DFT results

1. RbErZnO3 [P6_3/mmc]: r²SCAN formation enthalpy -2.5 eV/atom
2. Tm5Al2Sb [Fmmm]: r²SCAN (remark: 4f moments left out) magnetization M 0.1 Bohr magnetons per atom